Cs₂KInP₂ (space group Ibam); HSE06; magnetization M 0.0 μ_B/atom
MgFe2Se4 (space group I-4); r²SCAN+rVV10; magnetization M 0.0 μ_B/atom
CsPtUNSe (space group P4/nmm); PBE; magnetization M 0.3 μ_B/atom
Tl₃Sb₂O₄F (space group Cm); vdW-DF-cx; magnetization M 0.0 μ_B/atom
K2Ba2Cu3F12 (space group C2/m); PBE; magnetization M 0.2 μ_B/atom
Sr₄Mn₂Cr₂O₁₁ (space group I4mm); r2SCAN; magnetization M 0.3 μ_B/atom
BaSb₂O₆ (space group P3̄1m); r²SCANh; magnetization M 0.0 μ_B/atom
LiInI2 (space group I4/mcm); HSE06; magnetization M 0.0 μ_B/atom
TlAgTe (space group F4̄3m); PBEsol; magnetization M 0.0 μ_B/atom
Rb₄CoO₂F₃ (space group P4/nmm); r2SCAN; magnetization M 0.0 μ_B/atom
RbKSiF₆ (space group P4/nmm); r2SCAN; magnetization M 0.0 μ_B/atom
Na2FeAlO4 (space group Pc); PBE; magnetization M 0.0 μ_B/atom
Hg₈IBr (space group R3m); optB86b-vdW; magnetization M 0.0 μ_B/atom
NaBiTe₂ (space group R3̄m); r2SCAN; magnetization M 0.0 μ_B/atom
NbAs (space group I4₁md); r²SCAN+rVV10; magnetization M 0.0 μ_B/atom
RuPt2Al3 (space group P-3m1); r2SCAN; magnetization M 0.0 μ_B/atom